Calculated properties

## CH6GeI3N3 (space group P2_1/c, #14)
r2SCAN+rVV10 results
electrons per atom (filled shells, N 2p): 4.0
band centre from the valence band top (filled shells, N 2p): -6.43 eV
electrons per atom (filled shells, H 1s): 0.4
band centre from the valence band top (filled shells, H 1s): -8.57 eV
electrons per atom (filled shells, I 5p): 5.3
band centre from the valence band top (filled shells, I 5p): -1.78 eV

## Pu3Cl3F5 (space group P-62m, #189)
r2SCAN+U results
electrons per atom (filled shells, F 2p): 5.5
band centre from the Fermi level (filled shells, F 2p): -7.58 eV

## Sr9Tl4H (space group I4/m, #87)
r2SCAN meta-GGA results
electrons per atom (filled shells, Tl 6s): 1.7
band centre from the Fermi level (filled shells, Tl 6s): -6.30 eV
electrons per atom (filled shells, Tl 6p): 3.5
band centre from the Fermi level (filled shells, Tl 6p): -0.82 eV
electrons per atom (filled shells, H 1s): 1.7
band centre from the Fermi level (filled shells, H 1s): -4.51 eV

## Ti2Nb5Mo (space group I4/mmm, #139)
r2SCAN meta-GGA results
electrons per atom (filled shells, Ti 3d): 2.8
band centre from the Fermi level (filled shells, Ti 3d): -1.16 eV
electrons per atom (filled shells, Nb 4d): 4.3
band centre from the Fermi level (filled shells, Nb 4d): -1.75 eV
electrons per atom (filled shells, Mo 4d): 5.3
band centre from the Fermi level (filled shells, Mo 4d): -1.99 eV

## C7H4CoO2S (space group C2/c, #15)
r2SCAN+rVV10 results
electrons per atom (filled shells, Co 3d): 7.3
band centre from the valence band top (filled shells, Co 3d): -2.20 eV
electrons per atom (filled shells, H 1s): 0.7
band centre from the valence band top (filled shells, H 1s): -6.55 eV
electrons per atom (filled shells, C 2p): 2.6
band centre from the valence band top (filled shells, C 2p): -5.61 eV

## Ca2Ni3RhP4 (space group P-4m2)
r2SCAN meta-GGA results
electrons per atom (filled shells, Ni 3d): 8.9
band centre from the Fermi level (filled shells, Ni 3d): -2.61 eV
electrons per atom (filled shells, Rh 4d): 8.4
band centre from the Fermi level (filled shells, Rh 4d): -3.34 eV
electrons per atom (filled shells, P 3p): 3.9
band centre from the Fermi level (filled shells, P 3p): -4.46 eV

## Ag3NSeO3 (space group R3c, #161)
r2SCAN meta-GGA results
electrons per atom (filled shells, O 2p): 4.9
band centre from the valence band top (filled shells, O 2p): -4.29 eV

## Zr6IrIn (space group R-3, #148)
r2SCAN meta-GGA results
electrons per atom (filled shells, Zr 4d): 3.1
band centre from the Fermi level (filled shells, Zr 4d): -1.62 eV
electrons per atom (filled shells, Ir 5d): 7.9
band centre from the Fermi level (filled shells, Ir 5d): -3.20 eV
electrons per atom (filled shells, In 5s): 1.1
band centre from the Fermi level (filled shells, In 5s): -6.25 eV

## Gd3TaO7 (space group Pnma, #62)
r2SCAN meta-GGA results
electrons per atom (filled shells, O 2p): 4.9
band centre from the valence band top (filled shells, O 2p): -2.13 eV

## CrPd6Sn (space group P4/mmm, #123)
r2SCAN meta-GGA results
electrons per atom (filled shells, Cr 3d): 4.8
band centre from the Fermi level (filled shells, Cr 3d): -1.74 eV
electrons per atom (filled shells, Pd 4d): 9.3
band centre from the Fermi level (filled shells, Pd 4d): -2.74 eV
electrons per atom (filled shells, Sn 5s): 1.4
band centre from the Fermi level (filled shells, Sn 5s): -7.75 eV

## Pd5BiTe (space group P4/mmm, #123)
r2SCAN meta-GGA results
electrons per atom (filled shells, Pd 4d): 9.4
band centre from the Fermi level (filled shells, Pd 4d): -2.87 eV
electrons per atom (filled shells, Bi 6s): 1.7
band centre from the Fermi level (filled shells, Bi 6s): -11.42 eV
electrons per atom (filled shells, Bi 6p): 3.1
band centre from the Fermi level (filled shells, Bi 6p): -4.11 eV

## YIr2In7 (space group I4/mmm, #139)
r2SCAN meta-GGA results
electrons per atom (filled shells, In 5p): 1.9
band centre from the Fermi level (filled shells, In 5p): -3.31 eV